First-principles data

## Co2 Hf1 S8 Zr2 in #12, at the lattice parameters of Mn2HfZr2S8
DFT (PBEsol) results
DOS near EF (about ±0.4 eV): 0.617 states/eV per atom
spin polarisation of the electronic states near the Fermi level: -27.88 %
maximum local spin moment: 1.052 μ_B

## Cu4 Ni1 in #84, 4 GPa
r2SCAN meta-GGA results
DOS near EF (about ±0.4 eV): 0.454 states/eV per atom

## Fe1 Na1 P2 Ru1 in #22, F222 ordering
r2SCAN meta-GGA results
DOS near EF (about ±0.4 eV): 0.495 states/eV per atom
energy difference ΔE with respect to the I-4m2 ordered configuration: -12.44 meV/atom

## Al2 As1 Ga1 N2 in #156, under biaxial strain of +0.75% in the (10-10) plane
N12 results
DOS near EF (about ±0.4 eV): 0.182 states/eV per atom